First-principles data

Calculations on V_Si near the interface of SiO<sub>2</sub> on the polar faces of 4H-SiC (0.7 Å into the 4H-SiC from its (0001) silicon-face interface with SiO<sub>2</sub> (interface 1)) with DFT-r2SCAN (remark: one site in one model; one charge is only metastable; the same calculation in HSE06 missed its lab check) yield a thermodynamic transition level ε(-3/-4) relative to the 4H-SiC valence band maximum of 3.05 eV.